SnInScTe$_4$, nanosheet by r²SCAN (remark: doubtful: the gap is so narrow that the bands may be crossed or inverted) → calculated band gap 0.05 eV
trigonal VPt$_4$S$_6$Se$_4$ [P3m1, trigonal] by OFR2 → DOS within ~0.4 eV of E$_F$ 0.271 states/eV per atom, spin polarization P close to the Fermi level 55.90 %, largest single-site spin moment (m$_{max}$) 1.409 Bohr magnetons